Crystal & Space group & Case & Method & Result & experiment \\
\hline
chalcopyrite CdSnAs2 & I-42d & -0.75% biaxial strain in the (110) plane & PBEsol & lattice constant a 6.105 Å; lattice constant c 11.92 Å; density 5.696 g/cm³; mean distance to the nearest neighbour 2.617 Å; shortest distance from Cd to its first shell of neighbours 2.624 Å; longest distance from Cd to its first shell of neighbours 2.631 Å & unstrained CdSnAs2 (chalcopyrite, I-42d): a = 6.089, c = 11.925 Å (298 K), density = 5.72 g/cm³ \\
PdIr$_3$La$_2$Si$_4$ & P-4m2 & - & SevenNet-0 (machine-learned potential) & elastic constant C44 32.62 GPa; Poisson's ratio (Hill average) 0.409; longitudinal speed of sound in a polycrystal 4.320 km/s; transverse speed of sound in a polycrystal 1.693 km/s; elastic Debye temperature 217.6 K & - \\
In$_2$F$_3$ & C2/m & - & SevenNet-l3i5 (machine-learned potential) & volume 19.6 Å³ per atom & - \\
LiAg$_4$Sc$_5$ & P4/mmm & - & MACE-MPA-0 (machine-learned potential) & volume 20.5 Å³ per atom & - \\
CdNaF$_3$ & R3c & using the NaHgF$_3$ cell parameters & PET-MAD-S 1.6 (machine-learned potential) & bulk modulus 46 GPa & - \\
La2Zr2O7 & Fd-3m & - & r2SCAN & calculated smallest direct gap 4.560 eV & - \\
Cu$_4$ZrMg & F-43m & - & revTPSS & formation energy -0.14 eV per atom & - \\
Hg$_2$SiS$_4$ & I-42m & - & SG4 & elastic Debye temperature 187.5 K & - \\